DFT results

Task: estimate the DFT-PBEsol result for the BiSbSe3(010) surface (#9) (slab thickness = 7.5 Å).
Answer: average nearest-neighbor distance 2.650 Å, film thickness measured between the outermost atomic centers 7.422 Å and shortest interatomic distance 2.598 Å